PI3 (P63): theory against experiment

Formation energy: expt.: -10.9 kcal/mol, or -0.118 eV/atom (formation enthalpy, hexagonal, 298 K) | calculated: SevenNet-l3i5+D3(BJ) (machine-learned potential) -0.357 eV/atom; HSE06+D3 -0.03 eV/atom; rev-vdW-DF2 -0.374 eV/atom; r2SCAN meta-GGA -0.078 eV/atom; optB86b-vdW -0.028 eV/atom; r²SCAN+D3(BJ) -0.333 eV/atom; r²SCAN+rVV10 -0.054 eV/atom; r²SCAN+D4 -0.06 eV/atom
Density: expt.: 4.18 g/cm³ (hexagonal, X-ray density) | calculated: r2SCAN meta-GGA 3.91 g/cm³; r²SCAN+D4 4.17 g/cm³; HSE06+D3 4.59 g/cm³; r²SCAN+D3(BJ) 4.236 g/cm³; r²SCAN+rVV10 4.33 g/cm³; optB86b-vdW 4.45 g/cm³